DFT results

* SbAsO4 [#11]: r²SCAN+rVV10 calculated density 4.94 g/cm^3, formation energy with respect to competing phases 30 meV atom⁻¹, E_coh 4.29 eV per atom
* RuOCl2F [#12]: r²SCAN+rVV10 calculated density 3.74 g/cm^3, formation energy with respect to competing phases 19 meV atom⁻¹, E_coh 3.72 eV per atom
* Li4PdO4 [#12]: r2SCAN meta-GGA calculated density 3.75 g/cm^3, formation energy with respect to competing phases 29 meV atom⁻¹, E_coh 4.01 eV per atom
* Cu3SbSe4 [#121]: r2SCAN meta-GGA calculated density 5.76 g/cm^3, formation energy with respect to competing phases -13 meV atom⁻¹, E_coh 3.28 eV per atom, density of states at the Fermi energy 0.24 per eV per atom; vs measured: density = 6 g/cm³ (298 K, pycnometric)
* LuHTe [#187]: DFT (PBE) calculated density 9.11 g/cm^3, formation energy with respect to competing phases -36 meV atom⁻¹, E_coh 3.97 eV per atom
* KCu2VS4 [Ama2]: DFT (PBE) calculated density 3.11 g/cm^3, formation energy with respect to competing phases -8 meV atom⁻¹, E_coh 4.03 eV per atom
* Hf6Co23 [Fm-3m]: r2SCAN meta-GGA calculated density 10.84 g/cm^3, formation energy with respect to competing phases -26 meV atom⁻¹, E_coh 5.28 eV per atom, density of states at the Fermi energy 0.69 per eV per atom
* Ba2SrTeO6 [C2/m]: r2SCAN meta-GGA calculated density 6.12 g/cm^3, E_coh 5.08 eV per atom